DFT results

At the r2SCAN meta-GGA level, the Hf<sub>2</sub>Ni/3C-SiC(110) interface shows an interfacial energy of 1.29 J m⁻².

At the dielectric-dependent PBE0 level, the amorphous Ge<sub>0.7</sub>Er<sub>0.3</sub>O<sub>1.85</sub>/GaN heterojunction (remark: a learned potential made the glass; 4f levels left out) shows a computed E<sub>g</sub> (insulator) of 5.880 eV.

At the r²SCAN+rVV10 level, WS<sub>2</sub> monolayer on a NiSi<sub>2</sub>(110) electrode shows a W<sub>ad</sub> (unrelaxed) of 0.355 J m⁻², an equilibrium interlayer distance d<sub>eq</sub> of 3.329 Å, a WF of the contact of 4.939 eV and a vacuum-level shift ΔE<sub>vac</sub> upon sheet adsorption of -0.124 eV.

According to r²SCAN+rVV10, Pd<sub>7</sub>Se<sub>4</sub>(010) on top of Ru(0001) has a work of separation of 3.00 J m⁻², a closest atomic contact across the interface of 2.41 Å and a work function of Pd<sub>7</sub>Se<sub>4</sub> minus that of Ru of 0.05 eV.

According to r²SCAN+rVV10, PtSe<sub>2</sub> monolayer on a Td-WTe<sub>2</sub> electrode has a W<sub>ad</sub> (unrelaxed) of 0.257 J m⁻², an equilibrium interlayer distance d<sub>eq</sub> of 3.408 Å, a WF of the contact of 4.695 eV and a vacuum-level shift ΔE<sub>vac</sub> upon sheet adsorption of 0.200 eV.

According to r²SCAN with HSE06 band edges, the VSi<sub>2</sub>/Si(111) interface, with Mg segregation (remark: this method failed its lab check) has an electron Schottky barrier of 0.84 eV and a hole Schottky barrier of 0.28 eV.

At the r²SCAN with HSE06 band edges level, the YCu<sub>2</sub>/ZnO(0001) interface (remark: this method failed its lab check) shows an electron Schottky barrier of -1.06 eV and a hole Schottky barrier of 3.56 eV.

At the r²SCAN+rVV10 with HSE06 band edges level, α-In<sub>2</sub>Se<sub>3</sub> monolayer (tetrahedral In down) on a TaSe<sub>2</sub> electrode (remark: this method failed a lab check: a barrier's change between two contacts, against spectra) shows an electron Schottky barrier of 1.294 eV and a hole Schottky barrier of 0.244 eV.